Computed values

When LiBaCuSnS₄ (space group I-4, tetragonal) is calculated with r2SCAN+rVV10, the G-modulus is 19 GPa and the Young's modulus (Y) is 52 GPa.
We ran GGA-PBEsol on the (10-10) face of Ta₂C (tantalum hemicarbide) (space group P-3m1, trigonal) and found that its vacuum work function is 4.26 eV.
When the (210) face of Nb₅WOs₂ (space group P-4m2, tetragonal) is calculated with r²SCAN, the surface energy is 2.94 J/m2.
When Na₄TiTeSe₃ (space group P2₁, monoclinic) is calculated with r2SCAN+rVV10, the ΔEf is -1.26 eV/atom.
When the (10-11) face of Hg₇Zn₈MnSe₈S₈ (space group R3m, rhombohedral) is calculated with r2SCAN+rVV10 (remark: may be polar), the surface energy is 0.71 J/m2.
We ran r²SCAN on an isolated Cu solute atom in PaB₂C (space group R-3m, rhombohedral) and found that its solution enthalpy ΔH_sol of copper is 1.97 eV, its dissolution energy of copper at saturation is 1.97 eV, its lattice volume change per dissolved copper atom is -4.4 Å3 and its heat of solution at saturation minus that from the element is 0.00 eV.
When PbSnTe2 (space group P4/m) is calculated with r2SCAN+rVV10, the B0 is 20 GPa.
We ran r2SCAN+rVV10 on the (2-1-11) face of ScAl₃Te₆ (space group P-31c, trigonal) and found that its surface energy is 0.41 J/m2.
When the (01-15) face of HfTaN₃ (space group R-3, rhombohedral) is calculated with r²SCAN, the surface energy is 1.83 J/m2.
We ran r²SCAN on Co₅Ni₃Pt₇ (space group I4mm, tetragonal) and found that its magnetic moment is 1.03 μB/atom.
When Sm₃Sc(HO₂)(SeO₄)₄(OH)₃·4H₂O (space group P1, triclinic) is calculated with HSE (remark: 4f levels left out), the calculated Eg^dir is 4.88 eV and the calculated band-gap energy (incl. SOC) is 4.80 eV.
We ran r2SCAN+D3 on (COS)(CO2)8 (space group Cm) and found that its average volume per atom is 15.3 A^3/atom.